{"compound": "In1 Sb1", "space_group": "F-43m", "system": "tensile axis ∥ [111], all other σ_ij = 0", "method": "r2SCAN", "d(In–Sb) of the most stretched bond at tensile strain ε = 0% [Å]": 2.840, "d(In–Sb) of the most stretched bond at tensile strain ε = 1% [Å]": 2.854, "d(In–Sb) of the most stretched bond at tensile strain ε = 2.5% [Å]": 2.877, "d(In–Sb) of the most stretched bond at tensile strain ε = 5% [Å]": 2.919, "d(In–Sb) of the most stretched bond at tensile strain ε = 7.5% [Å]": 2.970, "d(In–Sb) of the most stretched bond at tensile strain ε = 10% [Å]": 3.027}